Computed values

Calculations on HfZrO2STe (P2_1, No. 4) with DFT-PBE yield a m_e* of 0.76 mₑ. Calculations on HfSnGeSiO8 (C2, No. 5) with DFT-r2SCAN yield a m_e* of 0.71 mₑ. Calculations on Zn2GeSiN4 (Pc, No. 7) with DFT-PBE yield a m_e* of 0.25 mₑ. With DFT-PBE, we obtain for Ge3N2O3 (Cmcm) a m_e* of 0.20 mₑ. With r²SCAN+D3(BJ)-ATM, we obtain for LaY3Al4O12 (Im-3m, No. 229) a m_e* of 0.49 mₑ. Calculations on a 2D sheet of P-gold monobromide (4 monolayers) with PBE+D3(BJ) yield a m_e* of 0.62 mₑ. Calculations on WMoSe2Te2 (Cm, No. 8) with DFT (LDA) yield a m_e* of 0.51 mₑ. Calculations on Na2BaMgN2O8 (P-3, No. 147) with DFT-PBE yield a m_e* of 0.70 mₑ. Calculations on CdHgZr2S6 (R32, No. 155) with DFT-PBEsol yield a m_e* of 0.39 mₑ. With r²SCAN+D3(BJ), we obtain for Sn2GeSe6 (C2/m, No. 12) (remark: doubtful: the gap is so narrow that the bands may be inverted) a m_e* of 0.27 mₑ. Calculations on CaMgGe (F-43m, No. 216) with DFT-r2SCAN yield a m_e* of 0.36 mₑ. With DFT-r2SCAN, we obtain for Mg3ICl5 (P31m) a m_e* of 0.37 mₑ.